Simulation summary

PBEsol gives the Sc5Se4 (10-11) surface (R-3m, rhombohedral) an E_vac − EF of 3.7 eV. r2SCAN gives the B6Mg2Ti (041) surface (Pbam, orthorhombic) an E_vac − EF of 4.0 eV. PBEsol gives the Ag3HfPd2 (001) surface (P4/mmm, tetragonal) an E_vac − EF of 4.0 eV. r2SCAN predicts that the (100) surface of YMg4Cu (Cmmm) has an E_vac − EF of 3.4 eV. r2SCAN predicts that the (010) surface of TiTaO4 (Pmn21) has an E_vac − EF of 3.9 eV. r2SCAN gives the Hf2MoSn3Ta6 (101) surface (Cccm, orthorhombic) an E_vac − EF of 3.9 eV. r2SCAN predicts that the (31-2) surface of TaBeB (C2/m) has an E_vac − EF of 4.7 eV. r2SCAN+rVV10 predicts that the S5Sn4 (130) surface (I4/m, tetragonal) has an E_vac − EF of 4.9 eV. r2SCAN+D4 predicts that the (0001) surface of Hf4AsN4Br2 (P63/mmc) has an E_vac − EF of 5.7 eV. r2SCAN gives the (01-18) surface of ZrTi2B4C (R-3m) an E_vac − EF of 4.3 eV. r2SCAN gives the Ba2BiCdO6 (10-11) surface (R-3, rhombohedral) an E_vac − EF of 4.2 eV. PBEsol gives the B2Ni2Ta (114) surface (I4/mmm, tetragonal) (spin polarisation off) an E_vac − EF of 4.6 eV. r2SCAN predicts that the (10-1) surface of ScZr4Os5 (C2/m) has an E_vac − EF of 3.7 eV. r2SCAN predicts that the Fe3Ni (110) surface (P4/mmm, tetragonal) has an E_vac − EF of 4.7 eV. r2SCAN predicts that the BRe2Rh (010) surface (Cmcm, orthorhombic) has an E_vac − EF of 5.0 eV. r2SCAN+rVV10 gives the (010) surface of AcTe3 (Cmcm) an E_vac − EF of 5.4 eV. r2SCAN predicts that the Cu4Si (201) surface (P213, cubic) has an E_vac − EF of 4.6 eV. r2SCAN gives the Al2IrOs (110) surface (Fm-3m, cubic) an E_vac − EF of 5.0 eV. r2SCAN gives the Al5Ti (111) surface (P2/m, monoclinic) an E_vac − EF of 4.2 eV. r2SCAN predicts that the BIr2 (100) surface (P42/mnm, tetragonal) has an E_vac − EF of 5.2 eV. r2SCAN predicts that the LiOSr (111) surface (P4/nmm, tetragonal) has an E_vac − EF of 2.3 eV. r2SCAN+rVV10 gives the (001) surface of CsNa7Br2 (P4/mmm) an E_vac − EF of 2.1 eV. r2SCAN+rVV10 gives the HfSTe (20-1) surface (P2/m, monoclinic) an E_vac − EF of 5.0 eV. r2SCAN predicts that the AuMgZn2 (310) surface (F-43m, cubic) has an E_vac − EF of 4.1 eV.